Task: estimate the PBEsol on HSE06 geometries result for V_Sn–F_O in tetragonal rutile stannic oxide (charge -2, spin 1/2, about C1 symmetry, nucleus: Sn with 6 O at 2.02 to 2.08 Å, 2.07 Å from the atom with the most spin) (remark: the isotropic part lacks core polarization).
Answer: a_iso(¹¹⁹Sn) 246 MHz and A_dip(¹¹⁹Sn) (A∥ = A_iso + 2A_dip) 4.10 MHz